Calculated properties

AlMe2(OiPr) adsorbed on fluorinated bixbyite Y2O3(111), with 3.1 bridging F per nm², coverage 0.52 per nm², intact by r2SCAN+rVV10 → shortest bond length between an O atom of the adsorbate and an Y atom of the surface 2.34 Å, shortest bond length between an Al atom of the adsorbate and an O atom of the surface 1.80 Å, largest adsorption-induced change in Al-O bond length 0.128 Å, largest adsorption-induced change in Al-C bond length 0.038 Å